First-principles data

1. La3Au2Sn2 [C2/m], 119Sn Mössbauer spectrum: r2SCAN isomer shift against CaSnO3 or SnO2 (Sn) 1.95 mm/s, quadrupole splitting (Sn) -1.36 mm/s, field gradient Vzz (Sn) 15.3 ×10²¹ V/m², field gradient's asymmetry (Sn) 0.67
2. Sc3Co8Sn [P3m1], 119Sn Mössbauer spectrum: r2SCAN isomer shift against CaSnO3 or SnO2 (Sn) 1.39 mm/s, quadrupole splitting (Sn) -0.07 mm/s, field gradient Vzz (Sn) 0.77 ×10²¹ V/m², field gradient's asymmetry (Sn) 0.66
3. La6SnS4 [Cmcm], 119Sn Mössbauer spectrum: r2SCAN+rVV10 isomer shift against CaSnO3 or SnO2 (Sn) 1.90 mm/s, quadrupole splitting (Sn) 0.85 mm/s, field gradient Vzz (Sn) -10.2 ×10²¹ V/m², field gradient's asymmetry (Sn) 0.04
4. Sc4Ru5Sn [P4/mmm], 119Sn Mössbauer spectrum: r2SCAN isomer shift against CaSnO3 or SnO2 (Sn) 1.29 mm/s, quadrupole splitting (Sn) 0.62 mm/s, field gradient Vzz (Sn) -7.43 ×10²¹ V/m², field gradient's asymmetry (Sn) 0.00
5. LaPtSn [P-62m], 119Sn Mössbauer spectrum: r2SCAN isomer shift against CaSnO3 or SnO2 (Sn) 1.84 mm/s, quadrupole splitting (Sn) -0.66 mm/s, field gradient Vzz (Sn) 7.91 ×10²¹ V/m², field gradient's asymmetry (Sn) 0.00
6. YNi4Sn12 [Im-3], 119Sn Mössbauer spectrum: r2SCAN isomer shift against CaSnO3 or SnO2 (Sn) 2.22 mm/s, quadrupole splitting (Sn) 1.19 mm/s, field gradient Vzz (Sn) -13.4 ×10²¹ V/m², field gradient's asymmetry (Sn) 0.66
7. Ac2MnSnO6 [C2/m], 119Sn Mössbauer spectrum: r2SCAN isomer shift against CaSnO3 or SnO2 (Sn) 0.23 mm/s, quadrupole splitting (Sn) 0.12 mm/s, field gradient Vzz (Sn) -1.44 ×10²¹ V/m², field gradient's asymmetry (Sn) 0.45
8. FeSnF6 [C2/m], 119Sn Mössbauer spectrum: r2SCAN isomer shift against CaSnO3 or SnO2 (Sn) -0.34 mm/s, quadrupole splitting (Sn) -0.32 mm/s, field gradient Vzz (Sn) 3.88 ×10²¹ V/m², field gradient's asymmetry (Sn) 0.09
9. Ca5Sn2Sb6 [Pbam], 119Sn Mössbauer spectrum: r2SCAN+rVV10 isomer shift against CaSnO3 or SnO2 (Sn) 1.87 mm/s, quadrupole splitting (Sn) 0.09 mm/s, field gradient Vzz (Sn) -1.04 ×10²¹ V/m², field gradient's asymmetry (Sn) 0.76
10. La2Pt6SnB [R-3m], 119Sn Mössbauer spectrum: r2SCAN isomer shift against CaSnO3 or SnO2 (Sn) 1.38 mm/s, quadrupole splitting (Sn) 0.89 mm/s, field gradient Vzz (Sn) -10.8 ×10²¹ V/m², field gradient's asymmetry (Sn) 0.00
11. HfCoCuSn [F-43m], 119Sn Mössbauer spectrum: r2SCAN isomer shift against CaSnO3 or SnO2 (Sn) 1.16 mm/s, quadrupole splitting (Sn) -0.06 mm/s, field gradient Vzz (Sn) 0.70 ×10²¹ V/m², field gradient's asymmetry (Sn) 0.00
12. Tl2Rh2SnS6 [P-31m], 119Sn Mössbauer spectrum: r2SCAN isomer shift against CaSnO3 or SnO2 (Sn) 1.56 mm/s, quadrupole splitting (Sn) -0.65 mm/s, field gradient Vzz (Sn) 7.88 ×10²¹ V/m², field gradient's asymmetry (Sn) 0.00
13. RbTiSnCl6 [C2], 119Sn Mössbauer spectrum: r2SCAN+rVV10 isomer shift against CaSnO3 or SnO2 (Sn) 4.09 mm/s, quadrupole splitting (Sn) 0.57 mm/s, field gradient Vzz (Sn) -6.08 ×10²¹ V/m², field gradient's asymmetry (Sn) 0.90
14. Ba2Au4SnSb3 [P-4m2], 119Sn Mössbauer spectrum: r2SCAN+rVV10 isomer shift against CaSnO3 or SnO2 (Sn) 2.38 mm/s, quadrupole splitting (Sn) 1.48 mm/s, field gradient Vzz (Sn) -17.8 ×10²¹ V/m², field gradient's asymmetry (Sn) 0.00
15. ScZr2Sn [P4/mmm], 119Sn Mössbauer spectrum: r2SCAN isomer shift against CaSnO3 or SnO2 (Sn) 1.51 mm/s, quadrupole splitting (Sn) 0.10 mm/s, field gradient Vzz (Sn) -1.25 ×10²¹ V/m², field gradient's asymmetry (Sn) 0.00
16. MgRh4Zn2Sn [P4/mmm], 119Sn Mössbauer spectrum: r2SCAN isomer shift against CaSnO3 or SnO2 (Sn) 1.29 mm/s, quadrupole splitting (Sn) -0.12 mm/s, field gradient Vzz (Sn) 1.39 ×10²¹ V/m², field gradient's asymmetry (Sn) 0.00